DFT results

We ran r2SCAN meta-GGA on PbUO4 (Pbcm) and found that its density of states effective mass for electrons is 26 mₑ, its NC (300 K) is 3.3e+21 cm^-3, its splitting between the lowest and second-lowest conduction bands is 0.00 eV, its mh* is 0.97 mₑ, its effective hole mass for density of states calculations is 0.97 mₑ and its effective density of states in the valence band at room temperature is 2.4e+19 cm^-3.
We ran r2SCAN meta-GGA on Ca2PdSi3 (Fmmm, no. 69) and found that its bulk modulus B is 76 GPa.
We ran r2SCAN meta-GGA on Hf5Fe6Al (Immm) and found that its total DOS at the Fermi energy calculated with SOC is 0.23 per eV per atom and its E_coh with spin-orbit coupling is 5.26 eV per atom.
When AgGaCr2O8 (P-3, no. 147) is calculated with r2SCAN meta-GGA, the principal component of the electric field gradient at the silver site is -7.10 ×10²¹ V/m², the ηQ(Ag) is 0.00, the principal component of the electric field gradient at the gallium site is -0.55 ×10²¹ V/m², the ηQ(Ga) is 0.00, the modulus of the gallium nuclear quadrupole coupling e²Qq/h is 2.28 MHz and the highest-frequency Ga NQR line is 1.14 MHz.
We ran r2SCAN meta-GGA on LiGaSi2O6 (C2/c, no. 15) and found that its O 2p orbital occupancy per atom is 5.1 and its normalized first moment of the occupied O 2p projected density of states about the VBM is -2.52 eV.
When C12H13Br2N3Pd (P-1) is calculated with r²SCAN+rVV10 shifted to the HSE06 gap, the direct absorption onset at α = 1 μm⁻¹ is 3.91 eV, the theoretical onset energy in excess of the band gap Eg is 0.16 eV, the direct absorption onset at α = 10 μm⁻¹ is 4.15 eV, the α_direct at λ = 589 nm is 0.00 per μm and the ideal solar cell efficiency for a 0.5 μm thick absorber with direct absorption only is 0.2 %.
When Pd6GaSe2 (I4mm, no. 107) is calculated with r2SCAN meta-GGA, the dip position in the reflection spectrum is 500 nm and the dip reflectivity R_dip is 58 %.
We ran r2SCAN meta-GGA on Rh(Se2O5)(SeO4) (Cc, no. 9) and found that its rigidity modulus is 26.0 GPa, its modulus of elasticity is 67.2 GPa, its Poisson's ratio σ is 0.29, its mass per unit volume is 4.42 g/cm³, its bulk modulus under hydrostatic loading is 52.3 GPa and its universal anisotropic index is 1.1.
We ran r2SCAN meta-GGA on La4Rh7Sb6 (Im-3m, no. 229) and found that its plasma frequency ωp is 2.22 eV, its rms Fermi velocity ⟨v_F²⟩^(1/2) is 2.64 ×10⁵ m/s and its ρλ is 27.4 ×10⁻¹⁶ Ω m².
When Rb3La3UTe8 (R-3m, no. 166) is calculated with r²SCAN+rVV10, the V/N is 42.4 Å³/atom.
When Tl3SrMn2Cl9 (P-3m1) is calculated with r²SCAN+U+rVV10 shifted to the HSE06 gap, the direct absorption onset at α = 1 μm⁻¹ is 5.02 eV, the theoretical onset energy in excess of the band gap Eg is 0.30 eV, the direct absorption onset at α = 10 μm⁻¹ is 5.71 eV, the α_direct at λ = 589 nm is 0.00 per μm and the ideal solar cell efficiency for a 0.5 μm thick absorber with direct absorption only is 0.0 %.
When NbF5 (Pmc21, no. 26) is calculated with HSE06 hybrid DFT, the theoretical minimum direct band gap is 7.19 eV and the theoretical band gap with SOC is 7.13 eV.
We ran r2SCAN meta-GGA on CaMg2Cu2Sn2 (R-3m, no. 166) and found that its Cu 3d orbital occupancy per atom is 9.8, its occupied Cu 3d band center relative to the Fermi level is -3.24 eV, its Sn 5s orbital occupancy per atom is 1.6, its occupied Sn 5s band center relative to the Fermi level is -7.84 eV, its Sn 5p orbital occupancy per atom is 4.1 and its occupied Sn 5p band center relative to the Fermi level is -2.68 eV.
We ran r2SCAN meta-GGA on Sr2RuRhSi2 (P-4m2, no. 115) and found that its principal component of the electric field gradient at the strontium site is -2.89 ×10²¹ V/m², its ηQ(Sr) is 0.21, its modulus of the strontium nuclear quadrupole coupling e²Qq/h is 21.3 MHz, its highest-frequency Sr NQR line is 3.53 MHz, its principal component of the electric field gradient at the ruthenium site is 4.62 ×10²¹ V/m² and its ηQ(Ru) is 0.00.
We ran r2SCAN meta-GGA on CaPd6Si4 (P-6m2, no. 187) and found that its CIE 1976 lightness is 74, its CIE 1976 a* coordinate is 2, its CIELAB b* is -3 and its colour coordinate C* (CIELAB) is 4.
When Li3Sc3TiTe8 (R-3m, no. 166) is calculated with r²SCAN+rVV10, the modulus of the scandium nuclear quadrupole coupling e²Qq/h is 3.83 MHz, the highest-frequency Sc NQR line is 0.818 MHz, the principal component of the electric field gradient at the titanium site is -1.04 ×10²¹ V/m², the ηQ(Ti) is 0.00, the modulus of the titanium nuclear quadrupole coupling e²Qq/h is 6.24 MHz and the highest-frequency Ti NQR line is 1.34 MHz.
We ran r²SCAN+rVV10 shifted to the HSE06 gap on NaIn2PuBr6 (R3) and found that its static index of refraction (electronic only) is 1.89, its high-frequency dielectric constant ε∞ is 3.57, its real refractive index (589 nm) is 1.94, its Δn (long-wavelength limit) is 0.032, its Δn(589 nm) is 0.036 and its Vd is 26.
We ran r2SCAN meta-GGA on CaMgPtGa (C2/m, no. 12) and found that its CIE 1976 lightness is 80, its CIE 1976 a* coordinate is 4, its CIELAB b* is 1 and its colour coordinate C* (CIELAB) is 4.
We ran r2SCAN meta-GGA on Au2ZnAl (Cm, no. 8) and found that its principal component of the electric field gradient at the zinc site is -2.86 ×10²¹ V/m², its ηQ(Zn) is 0.16, its modulus of the zinc nuclear quadrupole coupling e²Qq/h is 8.43 MHz, its highest-frequency Zn NQR line is 2.52 MHz, its principal component of the electric field gradient at the aluminum site is -1.22 ×10²¹ V/m² and its ηQ(Al) is 0.39.
We ran r2SCAN meta-GGA on AcRhSnO6 (P-31c, no. 163) and found that its total DOS at the Fermi energy calculated with SOC is 0.22 per eV per atom.
We ran r2SCAN meta-GGA on ZrTaFe2 (P4/mmm, no. 123) and found that its rigidity modulus is 62.8 GPa, its modulus of elasticity is 168 GPa, its Poisson's ratio σ is 0.34, its mass per unit volume is 10.5 g/cm³, its bulk modulus under hydrostatic loading is 170 GPa and its universal anisotropic index is 0.44.
When C20H36N4O4P2S4 (P-1, no. 2) is calculated with HSE06 hybrid DFT, the theoretical band gap is 3.40 eV.
We ran r²SCAN+rVV10 on AuSnGeAs (R3m, no. 160) and found that its ε2^inter(0.5 eV) is 9.4, its ε2^inter(0.75 eV) is 17, its ε2^inter(1 eV) is 21, its ε2^inter(1.25 eV) is 18, its ε2^inter(1.5 eV) is 15 and its ε2^inter(2 eV) is 14.
When ZnCr2(SeO3)4 (Pc, no. 7) is calculated with r²SCAN+U, the effective density of states in the valence band at room temperature is 2.7e+20 cm^-3, the ΔE to next VB (same spin) is 0.00 eV and the absolute energy difference between the majority- and minority-spin VBMs is 0.73 eV.
When K2Zr(IO3)6 (R-3) is calculated with r²SCAN with spin–orbit coupling, the spin splitting of the valence band is 0.00 meV, the coefficient α of the SOC-induced valence-band spin splitting is 0.00 eV Å, the energy separation of the spin-split conduction bands is 0.00 meV and the k-linear conduction-band spin-splitting coefficient is 0.00 eV Å.
When CsAl(SeO4)2 (P-3, no. 147) is calculated with r2SCAN meta-GGA, the effective hole mass parallel to the ab plane is 5.8 mₑ and the hole effective mass along the c axis is 3.5 mₑ.
We ran r2SCAN meta-GGA on SrNiSn (C2/m, no. 12) and found that its principal component of the electric field gradient at the strontium site is -3.67 ×10²¹ V/m², its ηQ(Sr) is 0.09, its modulus of the strontium nuclear quadrupole coupling e²Qq/h is 27.0 MHz, its highest-frequency Sr NQR line is 4.50 MHz, its principal component of the electric field gradient at the nickel site is -3.10 ×10²¹ V/m² and its ηQ(Ni) is 0.85.
We ran HSE06 hybrid DFT on Ca2FePtO6 (C2/m, no. 12) and found that its theoretical minimum direct band gap is 0.59 eV.
We ran r²SCAN+U on Sr3Fe2O5Cl2 (I4/mmm, no. 139) and found that its magnetic moment is 0.00 μ_B/atom.
We ran r²SCAN+rVV10 on C12H24N2O2 (P21/c, no. 14) and found that its pressure coefficient of the band gap dE_g/dP is 255 meV/GPa, its theoretical V(dE_g/dV) is -3.43 eV, its theoretical volume deformation potential of the minimum direct band gap is -3.42 eV and its bulk modulus under hydrostatic loading is 13.4 GPa.
When Sr5LaZn6 (Cmmm, no. 65) is calculated with r2SCAN meta-GGA, the abs. cross section per particle volume (small sphere in water, 400–700 nm) is 32 μm²/μm³ and the abs. cross section per particle volume (small sphere in water, 700–1350 nm) is 6.9 μm²/μm³.
When CrCoB3 (Cmcm, no. 63) is calculated with r2SCAN meta-GGA, the modulus of the cobalt nuclear quadrupole coupling e²Qq/h is 13.1 MHz and the highest-frequency Co NQR line is 2.68 MHz.